Task: estimate the r2SCAN on HSE06 geometries result for an Al vacancy defect adjacent to a Ga-on-Al substitution (Vac_Al–Ga_Al) in aluminum nitride (charge -1, spin 1, about C1 symmetry, nucleus: Al with 4 N at 1.86 to 1.89 Å, 1.89 Å from the atom with the most spin).
Answer: quadrupole coupling constant CQ(²⁷Al) 3.86 MHz and net spin within the atom's Voronoi cell 0.001 electrons

Q: What does PBEsol on HSE06 geometries give for C on O's site next to Zn on Al's site in alpha-Al2O3 in R-3c (charge -1, spin 1, about C1 symmetry, nucleus: Al with 5 O at 1.86 to 1.99 Å and 1 C at 1.94 Å, 1.94 Å from the atom with the most spin)?
A: The quadrupole coupling constant CQ(²⁷Al) is -9.25 MHz and the net spin within the atom's Voronoi cell is 0.053 electrons.